Relaxed structures from a DFT study of interstitial H at the As core of the 30° Shockley partial in AlAs (F-43m)

They can include metastable forms and reference structures, such as a clean host or a free molecule. Learned potentials proposed many of the starting structures, and made any amorphous part.

The defect in the dipole's cell (Al288As288H, charge -1), relaxed in r2SCAN:
577
Lattice="21.4726 -19.6914 0.9582 20.3661 19.6914 -0.876 0 0 16.0645" pbc="T T T"
As 12.513 9.417 -0.381
Al 14.85 10.228 -0.257
Al 28.774 10.262 -0.305
As 17.214 6.139 -0.21
As 24.189 6.137 -0.177
Al 19.539 6.952 -0.175
Al 26.501 6.957 -0.23
As 19.517 9.411 -0.187
As 26.471 9.415 -0.23
Al 21.838 10.229 -0.18
As 14.877 12.692 -0.23
Al 17.211 13.509 -0.153
Al 24.163 13.513 -0.166
Al 24.258 3.679 -0.123
As 21.846 12.689 -0.141
As 17.276 15.968 -0.063
As 24.204 15.973 -0.088
Al 15.146 0.407 0.049
Al 19.61 16.804 -0.038
As 12.86 -0.423 0.128
Al 26.908 -2.861 0.218
H 9.835 -0.519 0.21
Al 12.964 -2.882 0.28
As 31.692 -3.598 0.367
Al 10.716 -6.18 0.507
Al 31.671 -6.083 0.47
As 8.401 -6.985 0.608
As 10.689 -3.739 0.554
Al 6.153 -2.883 0.736
Al 34.046 -2.82 0.826
As 6.299 -0.418 0.877
Al 4.017 0.423 0.965
As 41.27 -0.424 1.064
Al 38.974 0.411 1.129
As 34.208 -0.377 1.226
As 4.242 2.881 1.207
Al 6.594 3.693 1.273
As 6.653 6.157 1.363
Al 34.543 3.749 1.477
As 34.585 6.198 1.512
Al 9.002 6.934 1.543
As 32.235 3.022 1.634
Al 11.346 10.265 1.604
As 11.405 2.788 1.657
As 13.697 6.121 1.703
Al 29.954 7.014 1.658
As 29.939 9.458 1.679
Al 13.733 3.651 1.778
Al 27.723 3.685 1.826
As 20.709 6.135 1.839
As 27.663 6.146 1.77
Al 16.028 6.945 1.785
Al 23.026 6.952 1.831
As 16.019 9.408 1.763
As 22.996 9.409 1.824
Al 18.348 10.226 1.818
Al 25.312 10.229 1.787
As 25.309 12.684 1.827
As 30.079 -0.43 1.916
As 18.46 2.862 1.882
As 25.421 2.86 1.89
Al 20.775 3.678 1.897
As 18.366 12.687 1.856
Al 20.69 13.511 1.875
Al 23.067 16.81 1.941
As 23.258 -0.421 2.03
Al 18.615 0.407 2.028
Al 25.562 0.403 1.999
As 20.744 15.971 1.961
As 16.323 -0.42 2.061
Al 11.626 0.353 2.146
As 18.757 -16.818 2.209
Al 21.073 -15.988 2.17
As 21.143 -13.527 2.246
Al 21.138 -6.148 2.246
As 21.081 -3.691 2.172
Al 16.429 -2.875 2.196
Al 23.397 -2.875 2.176
Al 16.526 -12.69 2.308
Al 23.467 -12.706 2.253
As 16.532 -10.235 2.331
As 23.491 -10.245 2.279
Al 18.844 -9.421 2.284
Al 25.819 -9.43 2.321
As 18.823 -6.964 2.263
As 25.812 -6.969 2.292
Al 14.181 -6.159 2.342
As 14.131 -3.705 2.283
As 28.098 -3.689 2.267
Al 30.421 -2.831 2.303
Al 32.211 0.669 2.301
Al 28.14 -6.148 2.361
As 30.496 -10.276 2.46
Al 11.894 -9.444 2.455
As 11.882 -7 2.483
As 32.84 -6.946 2.509
Al 7.251 -6.179 2.638
Al 9.562 -2.872 2.621
Al 35.184 -6.16 2.726
As 7.268 -3.734 2.714
As 35.239 -3.699 2.815
Al 37.594 -2.887 2.911
Al 7.493 0.412 2.912
As 2.849 -0.416 2.957
Al 0.556 0.418 3.019
As 37.814 -0.432 3.115
As 9.652 -0.534 3.207
Al 35.513 0.372 3.216
As 7.768 2.86 3.281
As 35.662 2.854 3.445
Al 33.432 6.998 3.539
Al 10.153 3.58 3.592
As 10.172 6.073 3.58
As 12.511 9.412 3.635
Al 31.142 3.826 3.675
As 31.102 6.258 3.663
Al 12.501 6.932 3.686
Al 28.779 10.243 3.706
As 14.953 2.845 3.817
As 28.887 2.86 3.823
As 17.213 6.134 3.805
As 24.191 6.135 3.837
Al 19.537 6.949 3.84
Al 26.502 6.958 3.783
As 19.515 9.408 3.828
As 26.471 9.413 3.784
Al 14.844 10.23 3.759
Al 21.836 10.227 3.836
As 14.868 12.697 3.788
Al 24.16 13.511 3.847
As 21.949 2.858 3.913
Al 17.273 3.676 3.872
Al 24.255 3.678 3.89
As 21.843 12.687 3.873
Al 17.201 13.509 3.866
As 24.199 15.972 3.929
As 19.797 -0.418 4.04
As 26.69 -0.421 4.041
Al 22.094 0.402 4.025
Al 28.993 0.382 3.961
As 17.257 15.97 3.962
Al 19.589 16.805 3.98
As 12.908 -0.446 4.148
Al 15.179 0.395 4.072
As 22.218 -16.811 4.172
Al 17.598 -15.996 4.231
Al 24.55 -15.984 4.179
As 17.608 -3.697 4.202
As 24.576 -3.696 4.207
Al 19.912 -2.873 4.171
Al 26.897 -2.868 4.242
As 17.667 -13.53 4.3
As 24.626 -13.521 4.262
Al 19.982 -12.707 4.262
Al 26.961 -12.707 4.325
As 20.001 -10.245 4.289
As 26.994 -10.24 4.342
Al 22.321 -9.427 4.284
As 15.355 -6.976 4.336
As 22.307 -6.967 4.262
Al 17.661 -6.152 4.273
Al 24.631 -6.153 4.286
Al 12.984 -2.897 4.308
As 13.068 -10.252 4.437
Al 15.374 -9.427 4.35
Al 29.331 -9.425 4.445
As 29.344 -6.947 4.394
As 31.705 -3.589 4.379
Al 10.731 -6.222 4.523
Al 31.675 -6.079 4.483
As 8.407 -7.003 4.62
As 10.717 -3.789 4.56
Al 6.147 -2.878 4.742
Al 34.083 -2.851 4.828
As 6.269 -0.412 4.885
Al 32.279 0.668 4.89
Al 3.995 0.427 4.988
As 41.214 -0.421 5.088
Al 38.917 0.411 5.163
As 4.236 2.884 5.227
As 34.417 -0.443 5.26
Al 6.591 3.69 5.281
As 6.651 6.154 5.383
Al 34.566 3.753 5.477
As 34.593 6.2 5.529
Al 8.999 6.932 5.552
Al 11.344 10.264 5.617
As 11.387 2.765 5.665
As 32.278 2.998 5.655
As 13.69 6.106 5.716
Al 29.949 7.014 5.69
As 29.938 9.454 5.703
Al 13.727 3.632 5.787
Al 27.714 3.686 5.816
As 27.658 6.145 5.784
Al 16.023 6.937 5.798
Al 23.027 6.948 5.845
As 16.015 9.401 5.776
As 22.993 9.404 5.839
Al 18.344 10.22 5.833
Al 25.308 10.216 5.802
As 25.297 12.669 5.84
As 18.469 2.862 5.895
As 25.412 2.859 5.903
Al 20.782 3.678 5.912
As 20.711 6.134 5.854
As 18.362 12.681 5.869
Al 20.685 13.506 5.888
Al 23.049 16.808 5.948
As 30.274 -0.363 5.96
Al 18.654 0.409 6.042
Al 25.531 0.402 6.029
As 20.732 15.966 5.972
As 16.378 -0.428 6.066
As 23.236 -0.424 6.058
Al 11.616 0.327 6.11
As 18.74 -16.816 6.227
Al 21.058 -15.985 6.188
As 21.079 -3.693 6.194
Al 16.457 -2.883 6.21
Al 23.393 -2.877 6.196
As 21.136 -13.523 6.263
Al 16.532 -12.688 6.324
Al 23.461 -12.7 6.27
As 23.49 -10.238 6.296
Al 18.845 -9.421 6.303
Al 25.82 -9.423 6.34
As 18.823 -6.965 6.285
As 25.819 -6.959 6.309
Al 21.138 -6.149 6.265
As 14.169 -3.731 6.291
As 28.122 -3.667 6.28
Al 30.45 -2.794 6.316
As 16.533 -10.234 6.352
Al 14.199 -6.182 6.357
Al 28.15 -6.132 6.377
As 30.494 -10.278 6.476
Al 11.907 -9.486 6.467
As 11.912 -7.056 6.48
As 32.835 -6.946 6.526
Al 7.241 -6.212 6.644
Al 9.559 -3.035 6.608
As 7.237 -3.769 6.722
Al 35.178 -6.159 6.752
As 35.224 -3.697 6.856
Al 37.575 -2.879 6.938
Al 7.341 0.423 6.947
As 2.808 -0.417 6.959
Al 0.53 0.423 7.022
As 9.527 -0.622 7.183
As 37.762 -0.42 7.172
Al 35.463 0.435 7.303
As 7.771 2.848 7.297
As 35.659 2.894 7.476
Al 10.165 3.585 7.602
As 10.171 6.074 7.592
Al 33.431 6.987 7.562
As 12.51 9.412 7.648
Al 31.12 3.758 7.668
As 31.111 6.207 7.672
Al 12.503 6.933 7.696
Al 28.772 10.238 7.723
As 14.964 2.85 7.825
As 28.852 2.883 7.83
As 17.215 6.137 7.819
Al 26.5 6.948 7.802
As 19.513 9.408 7.844
As 26.467 9.403 7.8
Al 14.847 10.225 7.773
As 14.873 12.689 7.802
Al 29.026 0.433 7.913
As 21.95 2.857 7.933
Al 17.282 3.679 7.882
Al 24.259 3.677 7.91
As 24.188 6.133 7.855
Al 19.539 6.95 7.855
Al 21.834 10.224 7.851
As 21.835 12.682 7.888
Al 17.206 13.506 7.88
Al 24.151 13.502 7.859
As 24.172 15.96 7.936
As 26.725 -0.412 8.03
Al 15.217 0.403 8.043
As 17.266 15.966 7.971
Al 19.596 16.803 7.997
As 12.965 -0.463 8.066
As 19.788 -0.418 8.077
Al 22.086 0.401 8.058
As 22.211 -16.808 8.186
Al 24.543 -15.977 8.193
As 17.608 -3.697 8.232
As 24.583 -3.69 8.223
Al 19.912 -2.874 8.195
Al 17.602 -15.987 8.256
As 17.668 -13.523 8.322
As 24.621 -13.517 8.277
Al 19.982 -12.703 8.282
Al 26.959 -12.711 8.342
As 20.003 -10.242 8.308
Al 22.323 -9.424 8.303
As 22.31 -6.964 8.28
Al 17.66 -6.153 8.297
Al 24.634 -6.148 8.302
Al 13.016 -2.918 8.295
Al 26.907 -2.862 8.252
As 26.993 -10.244 8.36
Al 15.37 -9.433 8.373
As 15.353 -6.979 8.366
As 29.341 -6.95 8.41
As 31.691 -3.597 8.4
As 13.062 -10.258 8.472
Al 29.329 -9.428 8.46
Al 10.751 -6.31 8.505
Al 31.67 -6.082 8.501
As 10.782 -3.901 8.503
As 8.404 -7.013 8.63
Al 6.111 -2.9 8.743
Al 34.046 -2.82 8.859
As 6.142 -0.428 8.891
Al 3.902 0.443 8.998
As 41.244 -0.425 9.111
Al 38.955 0.411 9.169
As 4.23 2.889 9.24
As 34.212 -0.376 9.26
Al 6.599 3.678 9.3
As 6.652 6.144 9.401
Al 34.543 3.749 9.516
As 34.585 6.197 9.559
Al 9 6.93 9.569
Al 11.345 10.263 9.633
As 11.439 2.814 9.669
As 32.235 3.022 9.67
As 13.705 6.135 9.729
Al 29.955 7.009 9.692
As 29.939 9.453 9.713
As 9.584 -0.619 9.756
Al 13.762 3.673 9.797
As 27.663 6.144 9.804
Al 16.037 6.951 9.814
As 16.021 9.412 9.794
Al 25.31 10.221 9.816
As 30.081 -0.429 9.95
As 18.46 2.861 9.913
As 25.42 2.859 9.924
Al 20.776 3.677 9.928
Al 27.723 3.683 9.86
As 20.708 6.134 9.87
Al 23.025 6.949 9.863
As 22.994 9.406 9.855
Al 18.35 10.227 9.85
As 18.364 12.688 9.888
As 25.302 12.677 9.85
Al 20.688 13.509 9.907
Al 11.784 0.389 10.008
Al 25.563 0.403 10.036
As 20.736 15.969 9.993
Al 23.056 16.804 9.97
As 16.32 -0.419 10.098
As 23.259 -0.42 10.073
Al 18.616 0.408 10.068
As 18.748 -16.817 10.245
Al 21.063 -15.983 10.207
As 21.083 -3.691 10.215
Al 16.442 -2.875 10.232
Al 23.398 -2.875 10.214
As 21.138 -13.523 10.281
Al 16.526 -12.69 10.346
Al 23.461 -12.702 10.29
As 23.489 -10.242 10.314
Al 18.845 -9.421 10.322
As 18.825 -6.964 10.306
As 25.811 -6.967 10.326
Al 21.14 -6.148 10.283
As 14.148 -3.713 10.321
As 28.098 -3.689 10.3
Al 30.421 -2.831 10.336
Al 32.213 0.669 10.336
As 16.532 -10.235 10.374
Al 25.817 -9.427 10.356
Al 14.187 -6.169 10.378
Al 28.14 -6.147 10.394
Al 9.568 -3.012 10.42
As 30.495 -10.28 10.491
Al 11.9 -9.462 10.5
As 11.892 -7.022 10.527
As 32.839 -6.947 10.541
Al 7.245 -6.201 10.65
As 7.255 -3.752 10.706
Al 35.183 -6.16 10.758
As 35.238 -3.699 10.849
Al 7.5 0.405 10.768
Al 37.592 -2.888 10.947
As 2.815 -0.422 11.005
Al 0.532 0.421 11.066
As 37.811 -0.433 11.159
Al 35.512 0.37 11.255
As 7.823 2.821 11.295
As 35.662 2.852 11.483
Al 10.196 3.596 11.613
As 10.181 6.08 11.607
Al 33.429 7.01 11.584
Al 31.143 3.829 11.71
As 31.101 6.263 11.7
Al 12.512 6.941 11.714
As 12.513 9.418 11.665
Al 28.779 10.251 11.736
As 14.951 2.86 11.847
As 17.215 6.136 11.837
Al 26.502 6.961 11.815
As 26.471 9.417 11.815
Al 14.849 10.234 11.791
As 14.87 12.7 11.821
As 21.945 2.858 11.948
As 28.888 2.862 11.857
Al 17.278 3.677 11.903
Al 24.254 3.678 11.924
As 24.191 6.136 11.87
Al 19.54 6.95 11.872
As 19.517 9.41 11.86
Al 21.839 10.228 11.867
As 21.848 12.689 11.903
Al 17.205 13.511 11.9
Al 24.166 13.511 11.875
As 24.212 15.973 11.948
Al 28.995 0.384 11.995
As 17.262 15.971 11.997
Al 19.596 16.804 12.018
As 12.811 -0.436 12.115
As 19.78 -0.417 12.086
As 26.693 -0.42 12.076
Al 15.119 0.409 12.071
Al 22.083 0.403 12.065
As 22.216 -16.809 12.205
Al 24.549 -15.981 12.213
As 17.6 -3.691 12.248
As 24.578 -3.695 12.243
Al 19.907 -2.872 12.21
Al 17.596 -15.996 12.268
As 17.668 -13.531 12.337
As 24.624 -13.52 12.297
Al 19.982 -12.706 12.299
As 20.002 -10.245 12.325
Al 22.322 -9.426 12.32
As 22.309 -6.967 12.298
Al 24.632 -6.152 12.32
Al 17.657 -6.147 12.313
Al 12.967 -2.891 12.312
Al 26.899 -2.868 12.276
Al 26.961 -12.71 12.357
As 26.995 -10.243 12.374
Al 15.371 -9.42 12.391
As 15.348 -6.966 12.383
As 29.345 -6.949 12.425
As 31.705 -3.59 12.412
As 13.062 -10.236 12.496
Al 29.332 -9.427 12.477
Al 10.704 -6.168 12.514
Al 31.675 -6.08 12.516
As 10.667 -3.7 12.499
As 8.398 -6.991 12.646
Al 6.165 -2.891 12.755
As 6.375 -0.421 12.827
Al 34.082 -2.853 12.862
Al 32.28 0.669 12.924
Al 4.061 0.418 12.969
As 41.22 -0.423 13.142
Al 38.922 0.41 13.207
As 4.262 2.874 13.245
As 34.415 -0.446 13.297
Al 6.619 3.672 13.301
As 6.662 6.14 13.404
Al 34.565 3.755 13.512
As 34.593 6.202 13.566
Al 9.006 6.931 13.586
As 11.42 2.827 13.704
As 32.278 3 13.688
Al 29.95 7.029 13.724
As 29.935 9.473 13.737
Al 11.346 10.265 13.651
Al 13.753 3.673 13.826
Al 27.714 3.692 13.848
As 13.703 6.136 13.75
As 27.66 6.153 13.817
Al 16.036 6.951 13.831
As 16.023 9.413 13.808
Al 25.309 10.221 13.836
As 18.458 2.861 13.931
As 25.413 2.862 13.936
Al 20.775 3.675 13.946
As 20.708 6.133 13.887
Al 23.026 6.948 13.878
As 22.994 9.405 13.872
Al 18.353 10.228 13.866
As 18.373 12.689 13.902
As 25.297 12.675 13.873
Al 20.697 13.513 13.921
As 30.275 -0.364 13.993
As 20.758 15.973 14.003
Al 23.083 16.812 13.982
As 16.289 -0.413 14.099
As 23.235 -0.423 14.09
Al 11.728 0.417 14.136
Al 18.596 0.406 14.072
Al 25.53 0.404 14.062
Al 21.063 -15.987 14.223
As 21.077 -3.692 14.229
Al 16.421 -2.869 14.242
Al 23.392 -2.876 14.23
As 18.743 -16.818 14.261
As 21.139 -13.526 14.298
Al 23.462 -12.702 14.306
As 23.493 -10.24 14.329
Al 18.846 -9.419 14.337
As 18.823 -6.963 14.32
As 25.821 -6.96 14.341
Al 21.137 -6.148 14.299
As 14.119 -3.695 14.328
As 28.124 -3.668 14.312
Al 30.451 -2.794 14.349
Al 16.532 -12.685 14.358
As 16.533 -10.231 14.387
Al 25.821 -9.423 14.371
Al 14.173 -6.151 14.39
Al 28.152 -6.133 14.409
As 30.497 -10.28 14.507
Al 11.885 -9.415 14.504
As 11.861 -6.959 14.521
As 32.837 -6.946 14.558
Al 9.55 -3.023 14.599
Al 7.239 -6.204 14.679
As 7.236 -3.76 14.75
Al 35.18 -6.159 14.785
As 9.578 -0.579 14.776
As 35.227 -3.697 14.889
Al 7.385 0.448 14.929
Al 37.579 -2.88 14.972
As 2.897 -0.413 14.978
Al 0.592 0.416 15.051
As 37.762 -0.421 15.209
Al 35.463 0.434 15.338
As 7.785 2.863 15.332
As 35.662 2.892 15.507
As 10.174 6.082 15.629
Al 33.426 7.006 15.587
Al 10.176 3.595 15.657
Al 31.12 3.763 15.699
As 31.111 6.214 15.702
Al 12.506 6.938 15.737
Al 29.027 0.436 15.944
As 14.953 2.858 15.868
As 28.853 2.886 15.862
Al 17.275 3.68 15.921
As 21.948 2.858 15.965
As 19.769 -0.417 16.093
As 26.727 -0.411 16.06
Al 22.073 0.402 16.082
As 22.23 -16.813 16.213
Al 24.563 -15.99 16.22
Al 19.898 -2.872 16.222
Al 17.605 -15.988 16.288
As 24.631 -13.527 16.306
Al 19.985 -12.704 16.314
As 20.006 -10.243 16.339
Al 22.325 -9.424 16.334
As 22.312 -6.965 16.311
Al 17.65 -6.147 16.323
Al 24.635 -6.149 16.333
As 17.59 -3.691 16.254
As 24.585 -3.69 16.254
As 17.671 -13.525 16.353
Al 26.966 -12.715 16.366
As 26.996 -10.247 16.386
Al 15.365 -9.421 16.401
As 15.339 -6.966 16.389
As 29.342 -6.952 16.442
As 13.052 -10.233 16.49
Al 29.331 -9.429 16.492
